Calculated properties

PBE+D3(BJ) gives YVSe2Te2 (P-6m2) (using the ScVSe2Te2 cell parameters) a ⟨dNN⟩ of 2.742 Å and a ⟨d⟩ from the Y site to its 6 NNs of 2.787 Å.
DFT-PBE gives Mg4As2O9 (P-3c1) (using the Mg4Ta2O9 cell parameters) a ⟨dNN⟩ of 1.937 Å and a ⟨d⟩ from the As site to its 6 NNs of 1.919 Å.
r2SCAN+rVV10 predicts that GeSb2S4 (R-3m) (+1% (0001) biaxial strain, out-of-plane dimension fixed) has a ⟨dNN⟩ of 2.532 Å, a shortest bond length from Ge to its first coordination sphere of 2.433 Å and a longest Ge bond length in the first coordination shell of 2.433 Å.
PBE+D3(BJ) predicts that InGa3Te4 (P3m1) (using the InGa3Se4 cell parameters) has a ⟨dNN⟩ of 2.534 Å and a ⟨d⟩ from the Te site to its 3 NNs of 2.627 Å.
DFT (r2SCAN) predicts that Sr2HfGeO6 (Fm-3m) (using the Sr2HfSnO6 cell parameters) has a ⟨dNN⟩ of 2.167 Å and a ⟨d⟩ from the Ge site to its 6 NNs of 1.966 Å.
DFT-PBE predicts that Cu3CSe (Pmmm) (+1.5% uniaxial deformation along [100], cell otherwise fixed) has a ⟨dNN⟩ of 2.100 Å, a shortest bond length from Cu to its first coordination sphere of 1.916 Å and a longest Cu bond length in the first coordination shell of 2.006 Å.
DFT (r2SCAN) gives HfTa4C5 (tetratantalum hafnium pentacarbide) (Immm) (+1% uniaxial deformation along [001], cell otherwise fixed) a ⟨dNN⟩ of 2.244 Å, a shortest bond length from C to its first coordination sphere of 2.239 Å and a longest C bond length in the first coordination shell of 2.287 Å.
DFT-PBE predicts that In2TeS (Ima2) (shear strain of +2.25% between the [100] and [010] directions) has a ⟨dNN⟩ of 2.828 Å, a shortest bond length from Te to its first coordination sphere of 2.840 Å and a longest Te bond length in the first coordination shell of 2.842 Å.
PBE+D3(BJ) gives LaZrBr2 (R3m) (+1% (0001) biaxial strain, out-of-plane dimension fixed) a ⟨dNN⟩ of 2.918 Å, a shortest bond length from Zr to its first coordination sphere of 2.793 Å and a longest Zr bond length in the first coordination shell of 2.793 Å.
DFT-PBE predicts that Ti2Si3C5 (R3m) (on the lattice of Zr2Si3C5) has a ⟨dNN⟩ of 1.994 Å and a ⟨d⟩ from the Ti site to its 4 NNs of 2.090 Å.
DFT-PBE predicts that fluorite-type cobalt disilicide (Fm-3m) (+2.4% (001) biaxial strain, out-of-plane dimension fixed) has a ⟨dNN⟩ of 2.357 Å, a shortest bond length from Si to its first coordination sphere of 2.357 Å and a longest Si bond length in the first coordination shell of 2.357 Å.
DFT (r2SCAN) predicts that Nb6BiSb (Pm-3) (shear strain of +3% between the [001] and [110] directions) has a ⟨dNN⟩ of 2.707 Å, a shortest bond length from Nb to its first coordination sphere of 2.623 Å and a longest Nb bond length in the first coordination shell of 3.321 Å.
DFT-PBE predicts that CuBiOTe (P4/nmm) (+1% (001) biaxial strain, out-of-plane dimension fixed) has a ⟨dNN⟩ of 2.532 Å, a shortest bond length from Bi to its first coordination sphere of 2.385 Å and a longest Bi bond length in the first coordination shell of 2.385 Å.
DFT-PBE gives B2 MgAg (Pm-3m) (+3% biaxial strain in the (001) plane, other dimensions held) a ⟨dNN⟩ of 2.945 Å, a shortest bond length from Mg to its first coordination sphere of 2.945 Å and a longest Mg bond length in the first coordination shell of 2.945 Å.
DFT-PBEsol predicts that Ge3Si7 (R3m) (+1.6% (010) biaxial strain, out-of-plane dimension fixed) has a ⟨dNN⟩ of 2.400 Å, a shortest bond length from Si to its first coordination sphere of 2.380 Å and a longest Si bond length in the first coordination shell of 2.444 Å.
DFT-PBEsol predicts that a 2D sheet of HfSTe (in-plane εxx = εyy = +2.4%) has a ⟨dNN⟩ of 2.652 Å, a thickness between the outermost atoms of 3.112 Å, a shortest bond length from S to its first coordination sphere of 2.534 Å and a longest S bond length in the first coordination shell of 2.534 Å.